Simulation summary

Formula  System  Functional  Remark  Result
fcc Cu(111)/CsCl-type OsSi(110) interface  layers bottom-up, 18:8 surface cells, max. strain 1.5%, close-packed directions parallel  GGA-PBEsol  the same calculation in r2SCAN missed its lab check; an idealized interface  W$_{ad}$ of the Cu/OsSi interface with Cu below 2.93 J m-2
Rh/Ru/Rh sandwich with fcc (111) leads and a 7-plane hcp Ru(0001) spacer  listed from the bottom up, strained by up to 0.4%, close-packed rows parallel, the two leads twinned  GGA-PBEsol  the same calculation in r2SCAN missed its lab check; an idealized interface  work of adhesion W$_{ad}$ at the Ru/upper Rh interface 5.49 J m-2
CsCl-type RuSi(110) / Ta-terminated rock-salt TaN(111) (7 atomic planes) / CsCl-type RuSi(110) junction  stack listed bottom to top, 8:11:8 surface unit cells, maximum strain 3.6%, twist between close-packed rows of successive crystals 8° then 8°  r²SCAN  this method missed its lab check; an idealized interface  W$_{a}$, TaN/overlying RuSi interface 4.14 J m-2
Ti-terminated rock-salt TiN(111) / hcp Ru(0001) junction  bottom layer named first, 7:9 surface-cell coincidence, residual strain ≤ 1.2%, close-packed rows at 19° to those of the preceding crystal  r²SCAN  this method missed its lab check; an idealized interface  W$_{adh}$ for TiN (bottom)/Ru (top) 5.18 J m-2
bcc/hcp Ta(110)/Ru(0001) heterointerface  minimum-energy structure of 3 small models, bottom layer first, surface-cell ratio 9:11, strain ≤ 0.1%, close-packed rows misoriented by 5°, random exchange of about 50 at.% between the two interface planes  r²SCAN  this method missed its lab check; the mixing is imposed, and needn't be stable  adhesion work W$_{a}$ of Ru on underlying Ta, inclusive of the demixing energy 5.89 J m-2
coincidence interface of C54 TiSi2(001) with two sheets of graphene  matched at 1:4 surface cells, rotated by 0.1°, graphene strained by -2.8% and -3.4%, with a the shortest axis and c the longest  rev-vdW-DF2  the same calculation in r2SCAN missed its lab check; an idealized interface; the partner is strained, as a thick film wouldn't be; a lower structure may exist  W$_{adh}$ 0.43 J m-2; W$_{sep}$, each face keeping its interfacial atoms 0.52 J m-2
the L12 Al3Sc(111) / 7 atomic planes of Ta-terminated rock-salt TaN(111) / L12 Al3Sc(111) junction  listed from the bottom up, matched at 4:13:4 surface cells, strained by up to 2.1%, each crystal's close-packed rows turned from the last one's by 14° then 14°, the two leads twinned  r²SCAN  this method missed its lab check; an idealized interface  W$_{a}$, TaN/overlying Al$_{3}$Sc interface 3.56 J m-2
bcc W(110) / one sheet of graphene / bcc W(110) junction  listed from the bottom up, matched at 8:11:8 surface cells, strained by up to 2%, each crystal's close-packed rows turned from the last one's by 11° then 11°, taking the sheet's zigzag rows  rev-vdW-DF2  the same calculation in r2SCAN missed its lab check; an idealized interface; a layer is distorted or partly rebuilt  work of adhesion (between the graphene and the upper W) 1.21 J/m²
the fcc Ir(111) / D513 Ni2Al3(11-20) junction  listed from the bottom up, matched at 11:2 surface cells, strained by up to 2.6%, each crystal's close-packed rows turned from the last one's by 2°  GGA-PBEsol  the same calculation in r2SCAN missed its lab check; an idealized interface  W$_{ad}$ of the Ir/Ni$_{2}$Al$_{3}$ interface with Ir below 4.41 J m-2
fcc Ir(111)–B20 CoSi(001) contact  bottom layer named first, 15:5 surface-cell coincidence, residual strain ≤ 1%, close-packed rows at 3° to those of the preceding crystal  RPBE  the same calculation in r2SCAN missed its lab check; an idealized interface  W$_{ad}$ of the Ir/CoSi interface with Ir below 2.94 J m-2
the coherent interface of Cu(111) with two sheets of h-BN  matched at 1:1 surface cells, rotated by 0°, BN strained by 0.7% and 0.7%  RPBE+D4  the same calculation in r2SCAN missed its lab check; an idealized interface  W$_{adh}$ 0.75 J m-2
hcp Ti(0001) / C54 TiSi2(001) junction  bottom first and top last, 19:7 matched surface cells, strain ε$_{max}$ = 0.9%, close-packed directions offset by 11° from each crystal to the one above, unit cell with a shortest and c longest  GGA-PBEsol  the same calculation in r2SCAN missed its lab check; an idealized interface  W$_{ad}$ of the Ti/TiSi$_{2}$ interface with Ti below 4.09 J m-2